Simulation summary

Calculations on BaNi2As2 (C2/m) with DFT-PBE yield a smallest interatomic separation of 2.354 Å.

Calculations on monoclinic O3 Si1 Zn1 (No. 12) with DFT-PBE yield a smallest interatomic separation of 1.664 Å.

Calculations on monoclinic Al6 Co1 (No. 12) with DFT-PBE yield a smallest interatomic separation of 2.667 Å.

Calculations on monoclinic Ge1 Pd1 Pt1 Si1 (No. 11) with DFT-PBEsol yield a smallest interatomic separation of 2.414 Å.

Calculations on Hf4PdCd (C2/m) with DFT-PBE yield a smallest interatomic separation of 2.943 Å.

With DFT-PBEsol, we obtain for RuCo4 (C2/m) a smallest interatomic separation of 2.427 Å.

With DFT-r2SCAN, we obtain for monoclinic HfO2 a smallest interatomic separation of 2.034 Å.

With DFT-PBE, we obtain for Co2GeSi (C2/m) a smallest interatomic separation of 2.306 Å.

Calculations on monoclinic ordered GeS0.4Te0.6 (No. 8) with DFT-PBEsol yield a smallest interatomic separation of 2.496 Å.

Calculations on monoclinic Co1 Pd1 Si2 (No. 4) with DFT-PBE yield a smallest interatomic separation of 2.365 Å.

Calculations on monoclinic ordered Ta0.75Nb0.25C (No. 12) with DFT-r2SCAN yield a smallest interatomic separation of 2.225 Å.

With DFT-r2SCAN, we obtain for monoclinic Hf1 Se2 (No. 14) a smallest interatomic separation of 2.617 Å.

Calculations on brannerite-type ThTi2O6 with DFT-r2SCAN yield a smallest interatomic separation of 1.855 Å.

With DFT-PBE, we obtain for monoclinic ordered Ba0.5Sr0.5Mg (No. 8) a smallest interatomic separation of 3.122 Å.

Calculations on monoclinic Os1 S1 Sb1 (No. 14) with DFT-PBEsol yield a smallest interatomic separation of 2.323 Å.

With DFT-PBE, we obtain for monoclinic Hf1 O4 W1 (No. 4) a smallest interatomic separation of 2.027 Å.

With DFT-r2SCAN, we obtain for NbAsP (C2/m) a smallest interatomic separation of 2.221 Å.

Calculations on monoclinic Mg2 Zn1 (No. 15) with DFT-PBE yield a smallest interatomic separation of 2.918 Å.

With DFT-PBEsol, we obtain for monoclinic Nb1 O5 V1 (No. 8) a smallest interatomic separation of 1.591 Å.

With DFT-r2SCAN, we obtain for Nb4CN (P21/m) a smallest interatomic separation of 2.167 Å.

Calculations on monoclinic As2 Pd1 (No. 15) with DFT (LDA) yield a smallest interatomic separation of 2.413 Å.

Calculations on PtAu3 (C2/m) with DFT-PBEsol yield a smallest interatomic separation of 2.826 Å.

With DFT-PBEsol, we obtain for monoclinic Ba2 Ge4 Ni5 (No. 12) a smallest interatomic separation of 2.271 Å.

With DFT-r2SCAN, we obtain for monoclinic O3 Sc1 Y1 (No. 11) a smallest interatomic separation of 2.015 Å.